With r2SCAN, we obtain for Pd2As (space group Fm-3m, cubic) a theoretical density of 9.43 g cm⁻³, a decomposition energy ΔEd (compound minus competing phases) of 50 meV/atom, a cohesive energy of 4.01 eV per atom and a DOS(EF) of 0.63 per eV per atom. In experiments on Pd2As (palladoarsenide, monoclinic, P2/m), the density is 10.13 g/cm³.